Task: estimate the DFT-PBEsol result for TaNbRu₂ in P4/mmm, tetragonal ((001) biaxial strain, ε = +0.75%).
Answer: density of states within about 0.2 eV of the Fermi level 0.890 states/eV per atom and mean in-plane stress, positive in tension 2.194 GPa